Computed values

| crystal | symmetry | functional | result |
|---|---|---|---|
| Mg₂Pd₉Sn | P4/mmm | r2SCAN | NN Mg–Pd separation 2.77 Å; closest Pd–Pd contact distance 2.77 Å; NN Pd–Sn separation 2.81 Å |
| K₂HgSnSb₂ | P3m1 | r2SCAN+rVV10 | NN Hg–Sb separation 2.71 Å; NN Sn–Sb separation 3.01 Å; NN K–Sb separation 3.55 Å; NN K–Sn separation 3.62 Å |
| Ti₂Te₃ | P-1 | r2SCAN+rVV10 | NN Ti–Te separation 2.69 Å |
| Sr₂RuIrSi₂ | P-4m2 | r2SCAN | NN Ir–Si separation 2.38 Å; NN Ru–Si separation 2.38 Å; NN Sr–Si separation 3.28 Å |
| La₄ScAg₅ | P4/mmm | r2SCAN | closest Ag–Ag contact distance 2.95 Å; NN Sc–Ag separation 3.00 Å; NN La–Ag separation 3.28 Å |
| Ba₈SrAu₄ | C2/m | r2SCAN | NN Ba–Au separation 3.26 Å; NN Ba–Sr separation 4.72 Å |
| CrNi₈ | I4/mmm | r2SCAN | closest Ni–Ni contact distance 2.46 Å; NN Cr–Ni separation 2.48 Å |
| V₃W₃Mo | P-1 | r2SCAN | NN V–Mo separation 2.63 Å; NN V–W separation 2.64 Å; closest W–W contact distance 2.66 Å |
| EuRuO₄ | Pbcn | r2SCAN | NN Ru–O separation 1.88 Å; NN Eu–O separation 2.33 Å |
| (NH₄)₂S | Fm-3m | r2SCAN+rVV10 | NN N–H separation 1.05 Å; NN H–S separation 2.20 Å |
| LaY₂GaN | P4/mmm | r2SCAN | NN Y–N separation 2.39 Å; NN La–N separation 2.51 Å; NN La–Ga separation 3.38 Å |
| Fe₂ICl₆ | C2/c | r2SCAN+U+rVV10 | NN Fe–Cl separation 2.14 Å; closest I–I contact distance 2.96 Å |